Simulation summary

Compound, Symmetry, Theory, Remark, Result
LiTi2Cl6, "C2/m, no. 12", r2SCAN+U+rVV10 shifted to the HSE06 gap, -, refractive index at 589 nm for light polarized along b 0.85; n at 589 nm along the indicatrix axis 24° from the crystallographic c axis 1.87; principal refractive index at 589 nm (25° from a) 1.93
Hf3Ni2Zn9, "Immm, no. 71", r²SCAN, -, mean Hf Bader volume 15.0 Å^3; mean Ni Bader volume 13.9 Å^3; mean Zn Bader volume 15.1 Å^3
NaNpF6, Fm-3m, r2SCAN+U, -, enthalpy of formation -3.43 eV atom⁻¹
Rb2(PF6)F2, "C2/m, no. 12", r²SCAN, -, volume per atom 18.1 Å3/atom
Br3Cl, "P-1, no. 2", HSE06, -, theoretical band gap 2.94 eV
Ba2CoF6, "Cmce, no. 64", r2SCAN+U, -, magnetisation μ0M 0.23 T
NaNi4(PO4)3, "Pnnm, no. 58", r2SCAN+U, -, magnetisation μ0M 0.20 T
GdPd3, "Pm-3m, no. 221", r²SCAN, "metallic, and in good metals electrons carry most of the heat", B/G 2.38; compressional wave velocity 4.31 km/s; transverse speed of sound 2.24 km/s; average elastic wave velocity vm 2.51 km/s; characteristic Debye temperature Θ 288 K; κ_min 0.73 W m-1 K-1